DFT results

La6Al2O (Fm-3m), neutral Al-on-La antisite, 36-atom cell
functional: PBEsol
density of states N(E) averaged over approximately E_F ± 0.4 eV: 1.050 states/eV per atom

CrB-type YSi (Cmcm), Sn substituting for Si, 1 in 16
functional: mBEEF
density of states N(E) averaged over approximately E_F ± 0.4 eV: 0.492 states/eV per atom

In₄Ga₃Te₆Se (No. 2), neutral Te-on-Ga antisite (site 1 of 2), 28-atom supercell
functional: HSE06
density of states N(E) averaged over approximately E_F ± 0.4 eV: 0.375 states/eV per atom

SrRhCoSn₂ (No. 129)
functional: r²SCAN+rVV10
density of states N(E) averaged over approximately E_F ± 0.4 eV: 0.696 states/eV per atom

Ca₄ZnCu₅Al₂ (No. 38)
functional: HSE06
density of states N(E) averaged over approximately E_F ± 0.4 eV: 0.374 states/eV per atom
Ca₂Zn₃Al–Ca₂Cu₃Al mixing energy (P63/mmc endmembers as reference): -3.025 meV atom⁻¹

Ti3Ni4 (R-3)
functional: HSE06
density of states N(E) averaged over approximately E_F ± 0.4 eV: 0.498 states/eV per atom

La3ScZn4 (P4/mmm), neutral Zn-on-La antisite (12-fold site), 32-atom cell
functional: HISS
density of states N(E) averaged over approximately E_F ± 0.4 eV: 0.682 states/eV per atom

Ti₃VC₃ (No. 63), Ta-on-Ti substitution (site 2 of 2), on 1 of 12 sublattice sites
functional: BEEF-vdW
density of states N(E) averaged over approximately E_F ± 0.4 eV: 0.449 states/eV per atom

Pd13Sn2 (P-1)
functional: r²SCAN+D3(BJ)-ATM
density of states N(E) averaged over approximately E_F ± 0.4 eV: 0.952 states/eV per atom

Ta₃W (No. 166), neutral Ta-on-W antisite, 32-atom supercell
functional: HSE03
density of states N(E) averaged over approximately E_F ± 0.4 eV: 0.915 states/eV per atom

Sc₁₀Sb₃Te₃ (No. 189), Cl-on-Te substitution, on 1 of 6 sublattice sites
functional: r2SCAN
density of states N(E) averaged over approximately E_F ± 0.4 eV: 0.804 states/eV per atom

Pd13Tl9 (P-3m1)
functional: PBEsol
density of states N(E) averaged over approximately E_F ± 0.4 eV: 0.365 states/eV per atom

Hf5S3Se5Te2 (P3m1), P substituting for Se (site 2 of 5), 1 in 15
functional: r²SCAN+SOC
density of states N(E) averaged over approximately E_F ± 0.4 eV: 0.136 states/eV per atom

A15 Mo₃Sn, Hf-on-Mo substitution, on 1 of 24 sublattice sites
functional: r²SCAN+SOC
density of states N(E) averaged over approximately E_F ± 0.4 eV: 0.536 states/eV per atom

Ti₂InS (No. 166), Br-on-S substitution, 14.3% Br substitution
functional: r²SCAN+SOC
density of states N(E) averaged over approximately E_F ± 0.4 eV: 0.831 states/eV per atom

CsCu₄S₃ (No. 123)
functional: PBEsol
density of states N(E) averaged over approximately E_F ± 0.4 eV: 0.502 states/eV per atom